Simulation summary

Calculations on the reaction AlH3(N(CH3)3)* → AlH2(N(CH3)3)* + H* on Al/Ir-terminated IrAl(110) precovered with 6.8 Cl per nm² (simulation cell of 1.02 nm² in the surface plane) with RPBE//rev-vdW-DF2 (remark: it may split as it lands; the saddle has no imaginary mode on a rigid slab) yield a transition-state energy relative to the adsorbed reactant of 0.07 eV.
Calculations on the reaction CO* → C* + O* on Si-terminated ZrSi2(021) (axes c < a < b) with optB88-vdW//rev-vdW-DF2 (remark: the same calculation in rev-vdW-DF2 missed its lab check) yield a transition-state energy relative to the adsorbed reactant of 0.86 eV and a transition-state energy relative to the gas-phase reactant of -0.25 eV.
Calculations on the reaction Ir(CH2CHCH2)3* → Ir(CH2CHCH2)2* + CH2CHCH2* on Ir(211) precovered with 7.7 NH per nm² (1.82 nm² cell) with RPBE//rev-vdW-DF2 (remark: the reactant is unbound in this method, so this means little) yield a transition-state energy relative to the adsorbed reactant of 0.68 eV.
Calculations on the reaction Ru(cymene)(chd)* → Ru(cyclo[C(CH(CH2)(CH3))CHCHC(CH3)CHCH])(chd)* + H* on Ru(10-15) precovered with 5.9 NH per nm² (1.69 nm² cell, chd: 1,3-cyclohexadiene, cymene: p-cymene) with optB88-vdW//rev-vdW-DF2 (remark: the same calculation in rev-vdW-DF2 missed its lab check on clean surfaces' barriers; the layer rearranges into a higher form than its reference, and a lower one may exist; an adsorbate's ring lies on the surface, and has nearly left its metal; an adsorbed state may be short-lived; the search may have missed a lower arrangement of the layer; a lower path, on which other bonds change too, may exist) yield a transition-state energy relative to the adsorbed reactant of 1.07 eV.
With rev-vdW-DF2, we obtain for the elementary step MoO$_2$F$_2$* → MoO$_2$F* + F* on Al-covered Mo(110) with 14.3 preadsorbed Al atoms per nm² (simulation cell of 1.12 nm² in the surface plane) (remark: this method missed its lab check on clean surfaces' barriers; an adsorbed state may be short-lived; it may split as it lands) a transition-state energy relative to the adsorbed reactant of 0.02 eV.
Calculations on the reaction CH3C(CH3)NCCH3* → CH3C(CH3)N* + CH3C* on Al-terminated Ni2Al3(10-11) with rev-vdW-DF2 (remark: this method missed its lab check) yield a transition-state energy relative to the adsorbed reactant of 1.07 eV.
With rev-vdW-DF2, we obtain for the reaction AlH3(N(CH3)3)* → AlH2(N(CH3)3)* + H* on Al/Co-terminated CoAl(110) precovered with 3.3 CH2CHCH2 per nm² (simulation cell of 0.91 nm² in the surface plane) (remark: this method missed its lab check on clean surfaces' barriers) a transition-state energy relative to the adsorbed reactant of 0.26 eV, a transition-state energy relative to the gas-phase reactant of -2.49 eV and a ΔE$_{TS}$ relative to the clean surface (gas-phase reference for both) of 0.91 eV.
With optB88-vdW//rev-vdW-DF2, we obtain for Hf(NH$_2$)Br$_4$* → Hf(NH$_2$)Br$_3$* + Br* on Hf/N-terminated HfN(100) (remark: the same calculation in rev-vdW-DF2 missed its lab check) a transition-state energy relative to the adsorbed reactant of 0.46 eV.